DFT results

formula & space group & theory & spread of the adsorption energy of OH over BEEF-vdW's ensemble [eV] & spread of the adsorption energy of Cl over BEEF-vdW's ensemble [eV] & spread of the adsorption energy of Cl less that of OH over BEEF-vdW's ensemble [eV] \\
\hline
FeB-type TiSi(210) & Pnma & the study of adsorption in BEEF-vdW (on RPBE's structures) & 0.23 & 0.20 & 0.06 \\